Calculated properties

At the DFT-r2SCAN level, Al5N2PAs2 (space group R3m) shows an E_f of -0.63 eV per atom.
At the DFT-HSE06 level, orthorhombic PtZr2Ti (space group Ama2, orthorhombic) shows an E_f of -0.61 eV per atom.